DFT results

At the HSE03 level, Ti2SnN [P6_3/mmc, #194] shows a calculated band gap Eg of 0.00 eV.
At the HSE06 level, W2MoSiC4 [P3m1, #156] shows a calculated band gap Eg of 0.00 eV.
At the HSE06+D3(BJ) level, a sheet of Nb3VTe8 [R-3m] (1 layer) (remark: not the ground state) shows a calculated band gap Eg of 0.00 eV.
According to LDA, a (010) slab of ZrTaC2 (thickness t ≈ 9 Å) has a calculated band gap Eg of 0.00 eV.
At the HSE06 level, Ag3Zn3In [P6_3/m, #176] shows a calculated band gap Eg of 0.00 eV.
According to rev-vdW-DF2, CaZn2AlSn [F222] has a calculated band gap Eg of 0.00 eV.
At the HSE06 level, the (010) facet of FeAsTe [P2_1/c, #14] (6.0 Å thick) shows a calculated band gap Eg of 1.18 eV.
According to HSE06, HfZr3NbN5 [I4mm, #107] has a calculated band gap Eg of 0.00 eV.